Within MACE-MPA-0 (machine-learned potential), AlInScAg (space group Pmmm, #47) (-1.5% uniaxial strain along [010]) is found to have an energy relative to the unstrained cell of 0.942 meV/atom and a uniaxial stress, positive in tension of -1.011 GPa. Within PET-OMAD-S (machine-learned potential), YGe₂ (space group C2/m, #12) is found to have a volume of 21 Å³ per atom. Within EAM (force field), CuPt₄NiCo₄ (space group Cm, #8) (at 6 GPa) is found to have a volume of 12 Å³ per atom. Within GGA-PBEsol, CdSb₂O₆ (space group P3̄1m, #162) is found to have a volume of 13 Å³ per atom. SnAlMo₄ (space group I422, #97) was studied in HSE, where its volume equals 17 Å³ per atom. Ti2Ni4ZnAl (space group P-3m1) (-3.6% uniaxial strain along [1-100]) was studied in HISS, where its density of states within about 0.2 eV of the Fermi level equals 0.540 states/eV per atom, its energy relative to the unstrained cell equals 8.515 meV/atom and its uniaxial stress, positive in tension equals -6.413 GPa. Hg4AgAl3 (space group P4/mmm) was studied in HSEsol+SOC, where its volume equals 19 Å³ per atom. CdK₂SiTe₄ (space group Fmm2, #42) (+1.5% biaxial strain in the (010) plane) was studied in HSE, where its longest distance from K to its first shell of neighbours equals 4.358 Å and its strain normal to the (010) plane equals -0.739 %. Cu₇Ni (space group I4/mmm, #139) was studied in HSE, where its volume equals 12 Å³ per atom. In7GaSe4S4 (space group P3m1) (-3% biaxial strain in the (0001) plane) was studied in HSE06+D3(BJ), where its calculated band gap equals 1.9 eV. WOs2Ni (space group P4/mmm) (on the lattice of WFe2Ni) was studied in GGA-PBEsol, where its magnetic moment equals 0.0 μB per atom. ScSb₅Te₉ (space group P3m1, #156) was studied in HSE06+D3(BJ), where its calculated smallest direct gap equals 0.567 eV. Within DD-r²SCANH, HfAlLaO₅ (space group C2/c, #15) is found to have a calculated band gap of 6.1 eV. Within LDA, ReMoS₃Se (space group P3m1, #156) (remark: doubtful: it includes the strain energy of another functional's geometry) is found to have a formation energy of -0.7 eV per atom. Within GGA-PBEsol, K₂SiAs₂ (space group Ibam, #72) is found to have a volume of 29 Å³ per atom. Within PET-OMat-S (machine-learned potential), Al₃Ga₄N₄As₃ (space group Imm2, #44) is found to have a lowest optical phonon at the zone centre (negative if imaginary) of 44.44 cm⁻¹. Within GGA-PBEsol, Rb3LiAg2Bi2 (space group Pm) is found to have a lowest optical phonon at the zone centre (negative if imaginary) of 36.30 cm⁻¹. Within r²SCAN, ZnTl₂F₄ (space group I4/mmm, #139) (-1% biaxial strain in the (001) plane) is found to have a median energy of the optical transitions of 7.764 eV, an energy relative to the unstrained cell of 1.232 meV/atom and a mean in-plane stress, positive in tension of -0.951 GPa. Within SevenNet-l3i5 (machine-learned potential), Al₃Ag₇ (space group C2/m, #12) (remark: without LO-TO splitting) is found to have a highest zone-center phonon of 217 cm⁻¹. Within optB86b-vdW, C₈H₁₂S₄ (space group P1̄, #2) (remark: doubtful) is found to have an electron effective mass of 2.70 electron masses. ZrMnO₃ (space group R3c, #161) (+1.5% biaxial strain in the (0001) plane, other dimensions held) was studied in r²SCAN, where its mean distance to the nearest neighbour equals 2.081 Å, its shortest distance from Mn to its first shell of neighbours equals 2.137 Å and its longest distance from Mn to its first shell of neighbours equals 2.356 Å. In₂V₃TiB₂ (space group P3m1, #156) was studied in HSE, where its calculated band gap equals 0.0 eV. Sn2Ge3Se5 (space group Immm) (-3% biaxial strain in the (001) plane) was studied in vdW-DF2, where its energy relative to the unstrained cell equals 15.17 meV/atom and its mean in-plane stress, positive in tension equals -2.981 GPa. Within r²SCAN, PbSnCd₂P₃Sb (space group P1, #1) is found to have a volume of 28 Å³ per atom.